Calculated properties

Y6AsS4 in #63 was studied in SevenNet-l3i5 (machine-learned potential), where its average volume per atom equals 22.8 Å³ per atom.

Within HSE06, Fr2P3 (francium phosphide) in #69 is found to have a computed Eg^dir of 1.374 eV.

Within r2SCAN, SrOs2O6 (strontium osmium oxide) in #193 is found to have an elastic stiffness c44 of 29.01 GPa, a Poisson's ratio νH in the Hill approximation of 0.360, a longitudinal wave velocity of the polycrystalline aggregate of 4.469 km/s, a polycrystalline shear wave velocity of 2.089 km/s and a ΘD (elastic) of 289.6 K.

Within LDA, PuNTe in #129 is found to have an average volume per atom of 17.9 Å³ per atom.

Li2MnGeSe4 in #121 (spins up-up-down) was studied in r2SCAN50, where its computed band gap Eg equals 5.00 eV.

Within PBEsol, In5AlSb6 (indium aluminum antimonide) in #6 is found to have an average volume per atom of 33.7 Å³ per atom.

P2Te3 in #12 was studied in r2SCAN+D3(BJ), where its incompressibility equals 36 GPa.

Within PET-OMat-S (machine-learned potential), ScSbS in #129 (+4.5% uniaxial strain along [001]) is found to have an average volume per atom of 22.8 Å³ per atom.